DFT results

HSEsol gives a (110) surface slab of CeS (about 10 Å thick) a calculated energy gap of 0.00 eV.

PBE+D3 predicts that the (11-20) face of AlGaNP (P3m1) (8.7 Å film) has an IP of 4.97 eV.

SevenNet-0 (machine-learned potential) predicts that NbSbO5 (Cmc2_1) has an average volume per atom of 14.7 Å^3/atom.

GFN1-xTB (tight binding) predicts that GeSiC2 (R3m) has a calculated max. energy gap near E_F of 0.719 eV and a calculated energy gap between occupied and unoccupied states of 0.719 eV.